First-principles data

Compound & Symmetry & Functional & Remark & Result \\
\hline
triclinic C₁₂H₁₂N₂O₄ & P1̄, No. 2 & r2SCAN+rVV10 & - & electron effective mass 6.00 mₑ \\
cubic AgCu₄Mg & F4̄3m, No. 216 & r²SCAN & - & Re εr at 633 nm wavelength -15; imaginary dielectric function ε2(633 nm) 7.7 \\
tetragonal NpBiPbO₆ & P4₂nm, No. 102 & r2SCAN shifted to the HSE06 gap & - & calculated blueshift of the absorption onset from the bandgap 0.89 eV; direct optical absorption onset E_onset at 10 μm⁻¹ 3.25 eV; α_direct at λ = 589 nm 0.00 per μm; ideal solar cell efficiency for a 0.5 μm thick absorber with direct absorption only 5.0 % \\
Rb4DyHo3Se8 & R-3m & r2SCAN+rVV10 & - & hole effective mass in the ab plane 0.49 mₑ; mh* along c 3.5 mₑ \\
cubic RhMgSc₄ & F4̄3m, No. 216 & r²SCAN & - & average QTAIM charge of Sc 1.03 e; average QTAIM charge of Mg -0.63 e; average QTAIM charge of Rh -3.01 e \\
rhombohedral NpHgTl₂I₆ & R3, No. 146 & r2SCAN+rVV10 & - & cell volume per atom 46.6 Å3/atom \\
YAgIn & P-6m2 & r²SCAN & - & dip position in the reflection spectrum 460 nm; reflectivity at the bottom of the spectral dip 37 % \\
monoclinic VOBrCl & C2, No. 5 & r2SCAN+U+rVV10 shifted to the HSE06 gap & - & RI (long-wavelength limit) 2.22; electronic contribution to the dielectric constant 4.93; refractive index n (λ = 589 nm) 2.36; double refraction at long wavelengths 0.174; Δn(589 nm) 0.220; Vd 9.1 \\
orthorhombic PtTmGe & Pnma, No. 62 & r²SCAN & - & formation energy per atom -1.24 eV atom⁻¹ \\
RbTlFe2I8 & C2/m & r2SCAN+U+rVV10 shifted to the HSE06 gap & - & 589 nm refractive index for polarization 4° off the c-axis 2.49; refractive index n for 589 nm light polarised nearly normal to the b–c plane 2.55; refractive index at 589 nm for light polarized along b 2.60 \\
Mg3CrTa3N8 & R-3m & r²SCAN & - & hole effective mass in the ab plane 1.2 mₑ; mh* along c 4.8 mₑ \\
SrLaPt2In4 & Amm2 & r²SCAN & - & modulus of elasticity in shear 28.2 GPa; tensile modulus 74.8 GPa; Poisson coefficient 0.33; ρ 9.25 g/cm³; bulk modulus 68.5 GPa; universal anisotropy factor AU 1.2 \\
rhombohedral Al₃Pt₄Hf & R3̄m, No. 166 & r²SCAN & - & Vzz at the Hf nucleus -5.83 ×10²¹ V/m²; ηQ(Hf) 0.00; absolute value of eQV_zz/h at the hafnium nucleus 475 MHz; highest zero-field quadrupole resonance frequency of the Hf nuclei 102 MHz \\
double perovskite PtZnLa₂O₆ & - & r2SCAN with spin–orbit coupling & - & valence-band spin-splitting energy 0.00 meV; valence-band spin-splitting constant 0.00 eV Å; conduction-band spin splitting Δc 0.00 meV; spin-splitting coefficient αCB 0.00 eV Å \\
Ni3AuSi6 & R-3m & r²SCAN & - & occupation n_3d per Ni atom 8.9; EF-referenced center of mass of the occupied Ni 3d partial DOS -3.75 eV; occupation n_5d per Au atom 9.5; EF-referenced center of mass of the occupied Au 5d partial DOS -5.53 eV; occupation n_3p per Si atom 2.9; EF-referenced center of mass of the occupied Si 3p partial DOS -5.04 eV \\
hexagonal Sr₃SbBO₃ & P6₃/mmc, No. 194 & r²SCAN & - & absolute value of eQV_zz/h at the boron nucleus 2.70 MHz; highest zero-field quadrupole resonance frequency of the B nuclei 1.35 MHz; Vzz at the O nucleus -4.83 ×10²¹ V/m²; ηQ(O) 0.78; absolute value of eQV_zz/h at the oxygen nucleus 2.99 MHz; highest zero-field quadrupole resonance frequency of the O nuclei 0.820 MHz \\
orthorhombic NiHo₃Ge₂ & Pnma, No. 62 & r²SCAN & - & nearest-neighbour Ni–Ge distance 2.48 Å; nearest-neighbour Ho–Ni distance 2.77 Å \\
AgCuScCl6 & C2/c & r2SCAN+U & - & nearest-neighbour Cu–Cl distance 2.32 Å; nearest-neighbour Sc–Cl distance 2.43 Å; nearest-neighbour Ag–Cl distance 2.57 Å \\
GaOF & P21/c & r²SCAN & - & electron DOS mass mde 0.35 mₑ; NC (300 K) 5.3e+18 per cm³; energy separation between the two lowest conduction bands 3.66 eV; hole effective mass mh* 6.1 mₑ; DOS effective mass m*_DOS (holes) 11 mₑ; 300 K effective density of valence-band states NV 8.9e+20 per cm³ \\
hexagonal Zn₂Pt₃Y & P6/mmm, No. 191 & r²SCAN & - & total DOS at the Fermi energy calculated with SOC 0.43 per eV per atom; SOC-corrected cohesive energy 4.59 eV atom⁻¹ \\
orthorhombic GaIn₅Mg₆ & Cmmm, No. 65 & r²SCAN & - & unscreened plasma frequency 8.74 eV; r.m.s. Fermi speed 13.3 ×10⁵ m/s; product of electrical resistivity ρ and carrier mean free path λ 9.06 ×10⁻¹⁶ Ω m²; minimum plasma frequency 8.38 eV; maximum plasma energy ħω_p 8.94 eV; ρλ product along the best axis 8.76 ×10⁻¹⁶ Ω m² \\
YAu2Si2 & I4/mmm & r²SCAN & - & elastic tensor component C11 190 GPa; elastic tensor component C12 69.4 GPa; elastic tensor component C13 108 GPa; elastic tensor component C33 204 GPa; elastic tensor component C44 65.3 GPa; elastic tensor component C66 28.4 GPa \\
tetragonal BiLa₈Sb₅ & I4̄, No. 82 & r2SCAN+rVV10 & metallic, and in good metals electrons carry most of the heat & Pugh's ductility index (B/G) 1.83; P-wave velocity VP 3.63 km/s; transverse acoustic velocity 2.04 km/s; average sound velocity 2.27 km/s; Debye temperature 211 K; minimum lattice thermal conductivity 0.42 W/(m·K) \\
triclinic NiAg₂KCl₈ & P1̄, No. 2 & HSE06 & - & max. abs. magnetic moment per Ni atom (within atomic spheres) 1.67 μ_B; max. abs. magnetic moment per Ag atom (within atomic spheres) 0.15 μ_B \\
monoclinic TbNdCl₃ & C2/m, No. 12 & r2SCAN+rVV10 & 4f levels left out & calculated minimum direct energy gap 0.80 eV \\
rhombohedral RuGd₇I₁₂ & R3̄, No. 148 & r2SCAN+rVV10 & - & formation energy per atom -1.42 eV atom⁻¹ \\
tetragonal AgCuTi₄ & P4/mmm, No. 123 & r²SCAN & - & average Bader volume per Ti atom 13.6 Å3; average Bader volume per Cu atom 18.1 Å3; average Bader volume per Ag atom 21.9 Å3 \\
MnInAlS4 & I-4 & r²SCAN & - & electron DOS mass mde 0.97 mₑ; NC (300 K) 2.4e+19 per cm³; gap to the next-higher conduction band in the same spin channel 0.11 eV; hole effective mass mh* 2.3 mₑ; DOS effective mass m*_DOS (holes) 2.5 mₑ; 300 K effective density of valence-band states NV 1e+20 per cm³ \\
hexagonal Al₆TiSc & P6̄m2, No. 187 & r²SCAN & - & DOS at EF 0.37 per eV per atom \\
Ba2NH & R-3m & r²SCAN & - & nearest-neighbour Ba–N distance 2.76 Å; nearest-neighbour Ba–H distance 3.03 Å \\
orthorhombic AuY₃Se₂ & Immm, No. 71 & r2SCAN+rVV10 & - & PDOS(EF) of yttrium 4d orbitals per eV per atom of Y 1.10; PDOS(EF) of gold 5d orbitals per eV per atom of Au 0.11; PDOS(EF) of selenium 4p orbitals per eV per atom of Se 0.095 \\
Ba3Cr2O6 & R-3c & r2SCAN+U & - & average QTAIM charge of Ba 1.53 e; average QTAIM charge of Cr 1.77 e; average QTAIM charge of O -1.36 e \\